Calculated properties

outward migration of boron at Cu(111), 2.0 B atoms/nm², from the lowest-energy site at a depth of 2.15–4.3 Å to the lowest-energy site within 2.15 Å below the surface
functional: r2SCAN+rVV10 on rescaled rev-vdW-DF2 geometries
remark: not checked against measurements
overall barrier (without zero-point energy): 1.05 eV

hydroxylated monoclinic ZrO2(001), with 7.5 bridging OH per nm², reaction O-H* + Ti(OiPr)4 → O-Ti(OiPr)3* + iPrOH (first ligand exchange), 1.07 nm² cell
functional: r2SCAN+rVV10
remark: this method missed its lab check on barriers
overall barrier (largest rise from any state to a later one, desorption included): 1.41 eV

α-cristobalite SiO2(101) with 4.9 single silanols per nm², reaction O-SiI3* + H → O-SiI2* + HI (ligand's removal by a hydrogen atom; following O-H* + SiI4 → O-SiI3* + HI; the grafted Si is bonded to one O of the surface), 1.63 nm² cell
functional: HSE06-D3(BJ)//r2SCAN+rVV10 with a ωB97M-V cluster correction
remark: not checked against measurements; no saddle was found
overall barrier (largest rise from any state to a later one, desorption included): 0.42 eV

C out-diffusion at the Al/Sc-terminated Al3Sc(111) surface, C coverage 1.1 nm⁻², lowest-energy subsurface site (depth ≤ 2.15 Å) → lowest-energy adsorption site
functional: BEEF-vdW on rescaled rev-vdW-DF2 geometries
remark: not checked against measurements
overall barrier (without zero-point energy): 1.15 eV